First-principles data

- Ag2GeS3 (space group P21/c): TM (remark: doubtful: it includes the strain energy of another functional's geometry) E_f -0.2 eV/atom [expt.: Ag2GeS3 (Cmc21): formation enthalpy = -198 kJ/mol (298 K, EMF)]
- FeNa2Br4 (space group Cmmm, no. 65): PBEsol E_f -1.1 eV/atom
- HgZrS2 (space group C2/c, no. 15): HSE06 (remark: doubtful: it includes the strain energy of another functional's geometry) E_f -1.3 eV/atom
- Hg4SeS3 (space group Pm): PET-OMat-S+D3(BJ) (machine-learned potential) E_f -0.2 eV/atom
- MnGa3 (space group P42/mnm): LDA (remark: doubtful: it includes the strain energy of another functional's geometry) E_f -0.2 eV/atom
- In2SrI4 (space group C2/m, no. 12): mBEEF (remark: doubtful: it includes the strain energy of another functional's geometry) E_f -1.2 eV/atom
- Nb2Zr3N5 (space group C2/m, no. 12): vdW-DF-C09 (remark: doubtful: it includes the strain energy of another functional's geometry) E_f -1.9 eV/atom
- ordered GaTe0.5S0.5 (space group P63mc, no. 186), two-dimensional (2D) nanosheet, 1 layer thick: rSCAN (remark: doubtful: it includes the strain energy of another functional's geometry) E_f -0.5 eV/atom
- La12PdAuIn4 (space group P-62m): MACE-MPA-0 (machine-learned potential) E_f -0.4 eV/atom
- ordered Sr0.2Ca0.8O (space group C2/m, no. 12): HSE06 E_f -2.9 eV/atom
- Mg3Si2 (space group P4/mbm): TM E_f -0.1 eV/atom
- Fe3As (space group P63/mmc, no. 194): HSE06 (remark: doubtful: it includes the strain energy of another functional's geometry) E_f -0.1 eV/atom
- Ir2Sb2TeS (space group P21, no. 4): MACE-MPA-0+D3(BJ) (machine-learned potential) E_f -0.5 eV/atom
- SnLiRbBr5Cl (space group P1, no. 1): SCAN (remark: doubtful: it includes the strain energy of another functional's geometry) E_f -1.4 eV/atom
- Mg5Rh6Sn (space group Cmmm): rMS-RPBEl (remark: doubtful: it includes the strain energy of another functional's geometry) E_f -0.5 eV/atom
- Zn4CdS4Se (space group I-4m2, no. 119): PET-MAD-S 1.6 (machine-learned potential) E_f -0.9 eV/atom
- TiZrN (space group Pmmn, no. 59): MACE-MPA-0 (machine-learned potential) E_f -1.2 eV/atom
- SnRbTe2S (space group P-1, no. 2): PBEsol E_f -0.5 eV/atom
- NiFe5 (space group C2/m, no. 12): r2SCAN (remark: not the ground state; doubtful: it includes the strain energy of another functional's geometry) E_f 0.3 eV/atom
- TaTiSi (space group P4/nmm, no. 129): PET-MAD-S 1.6 (machine-learned potential) E_f -0.6 eV/atom
- Pt2AgS3 (space group P-3m1): HSE06 E_f -0.5 eV/atom
- Ba4Cu3 (space group C2/m): MS-PBEl (remark: doubtful: it includes the strain energy of another functional's geometry) E_f 0.1 eV/atom
- Sn2TaS2Se4 (space group C2/m, no. 12): HSE06+D3(BJ) (remark: doubtful: it includes the strain energy of another functional's geometry) E_f -0.6 eV/atom
- Rb3RhF6 (space group P-3m1): r2SCAN E_f -2.6 eV/atom
- Pb3AlCa8Ba4 (space group Cm, no. 8): r2SCAN E_f -0.4 eV/atom
- Re5Ta2 (space group C2/m, no. 12): PET-OMAD-S (machine-learned potential) E_f 0.0 eV/atom
- LaC8 (space group P6/mmm, no. 191): WC E_f -0.1 eV/atom
- InZnLa2 (space group P4/mmm, no. 123): r2SCAN E_f -0.5 eV/atom
- Sr2AuAsO6 (space group C2/m): LAK (remark: doubtful: it includes the strain energy of another functional's geometry) E_f -2.0 eV/atom
- wolframite-type scandium tantalate: MS1 E_f -3.3 eV/atom
- Cd4Rb4O2Se3S (space group P1, no. 1): MACE-MPA-0 (machine-learned potential) E_f -1.0 eV/atom
- MgCa5Se6 (space group P-62m, no. 189): HSE06 E_f -2.0 eV/atom